DFT results

compound & symmetry & case & method & off-diagonal fraction κ_OD/κ_L at room temperature (phonon Boltzmann transport, MLFF) [%] & fractional four-phonon scattering rate Γ_4/Γ_tot of heat-carrying phonons at room temperature from the Boltzmann transport equation (BTE) using an ML interatomic potential [%] & mean free path above which phonons carry half of the heat at room temperature (Boltzmann transport, machine-learned potential) [nm] & phonon thermal conductivity along a at room temperature from the BTE with MLIP force constants [W/(m K)] & lattice thermal conductivity along the b axis at room temperature from the Boltzmann transport equation with a machine-learning potential [W/(m K)] & lattice thermal conductivity along [001] at room temperature obtained by solving the BTE with MLIP force constants [W/(m K)] \\
\hline
Be10Si3O16 & Pmn21 & temperature: 300 & Boltzmann equation in PET-MAD, on a structure that the potential relaxed and DFT didn't & 1.19 & 1.6 & 164.1 & 61.11 & 60.44 & 96.08 \\